Crystal	Symmetry	System	Theory	ΔE relative to R-3 [meV atom⁻¹]
PtAgF$_6$	R-3, No. 148	input structure in space group P-1	SevenNet-l3i5 (machine-learned potential)	0.00